Computed values

[PBEsol] FeSn8 [P-62m]: formation energy = 0.01 eV/atom
[PBEsol] Cr6SnPb [Pm-3]: formation energy = 0.40 eV/atom
[RPA@r2SCAN] CaCu₂In [R3̄m, #166]: formation energy = -0.16 eV/atom
[optB88-vdW] TiPdAl [P6₃/mmc, #194]: formation energy = -0.69 eV/atom
[r2SCAN] In₅GaAlAs₇ [R3m, #160]: formation energy = -0.15 eV/atom
[SevenNet-l3i5 (machine-learned potential)] Ti₂FeCo [P4/mmm, #123]: formation energy = -0.48 eV/atom
[SOGGA] V₂MoSe₆ [P6̄m2, #187] (remark: doubtful: it includes the strain energy of another functional's geometry): formation energy = -0.71 eV/atom
[rev-vdW-DF2] Hg₃GeO₄ [P1, #1]: formation energy = -0.83 eV/atom
[vdW-DF-C09] YSeCl [Pmmn]: formation energy = -2.29 eV/atom
[HSE06] CdGaBiTe [R3m, #160] (remark: doubtful: it includes the strain energy of another functional's geometry): formation energy = -0.29 eV/atom
[MACE-MPA-0 (machine-learned potential)] Mg₆Se₅S [P6̄2m, #189]: formation energy = -1.26 eV/atom
[LDA] BeCu₂GeSe₄ [I4̄, #82]: formation energy = -0.38 eV/atom